DFT results

Calculations on Ru replacing Ga (Ru_{Ga}) in ZB GaAs (ground-state structure at each charge state q) with hybrid DFT (HSE06) yield a change in formation energy at a hydrostatic volume change of -1.5% (charge 0) of -26 meV, a change in formation energy at a hydrostatic volume change of +1.5% (charge 0) of 26 meV, a change in formation energy at -2% biaxial strain in the (001) plane in the most favourable orientation (charge 0) of -135 meV, a change in formation energy at +2% biaxial strain in the (001) plane in the most favourable orientation (charge 0) of -32 meV, a change in formation energy at -1% strain under uniaxial stress along [110] in the most favourable orientation (charge 0) of -28 meV and a change in formation energy at +1% strain under uniaxial stress along [110] in the most favourable orientation (charge 0) of -42 meV.